{"compound": "adsorbed layer of atomic fluorine on MoSi2(110) (tetragonal phase, Mo/Si-terminated)", "system": "surface cell area 1.25 nm²", "method": "harmonic free energies on optB88-vdW//rev-vdW-DF2", "remark": "not checked against measurements; rough, and ignores reactions; a lower bound, as no denser layer was counted", "steady coverage at thermodynamic equilibrium under 10 Pa F2 at 200 °C [per nm²]": 16.8, "steady coverage at thermodynamic equilibrium under 10 Pa F2 at 300 °C [per nm²]": 16.8, "steady coverage at thermodynamic equilibrium under 10 Pa F2 at 400 °C [per nm²]": 16.8}
{"compound": "an adlayer of atomic I on Hf/N-terminated HfN(100)", "system": "1.03 nm² cell", "method": "harmonic free energies on RPBE//rev-vdW-DF2", "remark": "not checked against measurements; rough, and ignores reactions", "steady coverage at thermodynamic equilibrium under 10 Pa I2 at 200 °C [per nm²]": 5.8, "steady coverage at thermodynamic equilibrium under 10 Pa I2 at 300 °C [per nm²]": 4.9, "steady coverage at thermodynamic equilibrium under 10 Pa I2 at 400 °C [per nm²]": 4.9}